First-principles data

Formula  Space group  System  Method  Remark  Result
AlP  F-43m  90° Shockley partial, Burgers vector 1/6⟨112⟩, line along ⟨110⟩, glide plane (111), core structure: glide set, with the double-period reconstruction, dipole array with cores 19 Å apart  r2SCAN meta-GGA  the same calculation in HSE06 missed its lab check  highest occupied electronic state of the two cores, referenced to the bulk valence band edge (bulk Eg = 1.92 eV) 1.11 eV; lowest unoccupied level relative to the bulk VBM (over both cores, bulk band gap 1.92 eV) 1.75 eV
amorphous In-Ga-Zn oxide (In:Ga:Zn = 3:2:1)  -  In atom (bonded to 5 O; 3.58 Å from the defect) at an O vacancy holding two H (charge 0; as two H on metals; the missing O was bonded to 2 In, 1 Ga and 1 Zn; nearest metals Zn at 1.9 Å, Ga at 2.1 Å, In at 2.5 Å, In at 3.1 Å and In at 3.6 Å)  LAK on r2SCAN geometries  such values missed their lab check, which had only other elements; a learned potential made the glass  ¹¹⁵In NQCC (C_Q) 190 MHz
reaction AlH2(Me-amd)* → AlH(Me-amd)* + H* on Al/Co-terminated CoAl(110)  -  Me-amd: N,N'-dimethylacetamidinate  rev-vdW-DF2  -  r(Al···H) of the scissile bond in the transition structure 2.28 Å; transition-state imaginary-mode wavenumber with immobile slab atoms, sign dropped 407 cm⁻¹; net charge on the adsorbate at the saddle point (Bader partitioning) 0.51 e
isolated system of one neutral neon atom and one neutral gallium atom  -  lowest electronic state found, relative to the separated-atom limit  scalar-relativistic Hartree-Fock  not checked against measurements  interaction potential at an internuclear distance of 1 Å 49.63 eV; interaction potential at an internuclear distance of 1.1 Å 30.23 eV; interaction potential at an internuclear distance of 1.2 Å 18.79 eV; interaction potential at an internuclear distance of 1.3 Å 11.99 eV; interaction potential at an internuclear distance of 1.4 Å 7.888 eV; interaction potential at an internuclear distance of 1.5 Å 5.355 eV
rutile GeO2  -  N_O–N_O, charge +2, atom: N with 1 N at 1.24 Å and 1 Ge at 1.82 Å, part of the defect  r2SCAN meta-GGA  -  ground-state Bader charge of N -0.51 e
model native oxide of W: a-WO3, 4.1 OH nm⁻²  -  reaction [C2H3O2]* + HfCl4 → Cl* + [C2H3O2]HfCl3 at a full inhibitor layer of acetic acid (bound by AcOH + OH* → C2H3O2* + H2O; 3.4 per nm²), 10 Pa gas pressure, 1.46 nm² cell  transition-state theory on optB88-vdW//r2SCAN+rVV10  not checked against measurements; an unconfirmed saddle; one patch of a glass that a learned potential made; with estimated vibrations  log10 of the rate constant from the adsorbed state in s⁻¹ at 250 °C -7.3
non-crystalline Si4O5N2  -  one H2 molecule, one amorphous cell, at its Si7N3O4 ring bottleneck, nearest atom 2.16 Å from the center in the gas-free matrix, minimum penetrant–matrix distance H–O 2.17 Å  r2SCAN+rVV10  a learned potential made the glass; the top is approximate, as no saddle converged  diffusion jump length λ 3.4 Å; Δr_max of the glass atoms (initial to final state of the jump) 0.3 Å; single-jump Ea from the less stable side (coarser settings) 0.03 eV; single-hop migration barrier from the deeper site (coarser settings) 0.66 eV
β-Si3N4  -  Ge_N, 3-fold Si-coordinated N site, mean distance 1.74 Å, total magnetic moment 1 μB for q = -2 and 0 μB for q = -3  HSE06 + one-dimensional multiphonon theory  it has rearranged away from the named sites; one charge is never the lowest (negative U); the repulsion is overstated; such values missed their lab check badly, and real capture can be far faster  direct MPE electron capture cross section at 300 K (initial charge -2) 5.7e-21 cm²; direct MPE electron capture cross section at 150 K (initial charge -2) 6.1e-23 cm²; direct MPE electron capture cross section at 450 K (initial charge -2) 6.3e-20 cm²; nonradiative electron capture coefficient at 300 K, direct multiphonon emission, for a center initially in charge state -2 7.9e-14 cm³/s; thermal activation energy of σn near 300 K, electron capture at q = -2 0.16 eV